Simulation summary

Crystal & System & Theory & Remark & Result \\
\hline
decomposition of surface-bound CH₃CHC(O)CHCHCCH to surface-bound CH₂CHC(O)CHCHCCH and hydrogen adatom on Mo(110) & - & optB88-vdW//rev-vdW-DF2 & the same calculation in rev-vdW-DF2 missed its lab check & transition-state energy relative to the adsorbed reactant 0.41 eV \\
deprotonation of aqueous [In(C₃H₄N₂)(H₂O)₅]³⁺ to give [In(C₃H₄N₂)(OH)(H₂O)₄]²⁺ and H⁺ & ligand, in any protonation state: imidazole & PBE0-D3(BJ)/SMD//B3LYP-D4 with no outer waters and a literature proton hydration energy & the same calculation in ωB97M-V/SMD missed its lab check; the method's mean absolute error on like measurements is 4.1 log units & pKa (25 °C) 1.7 \\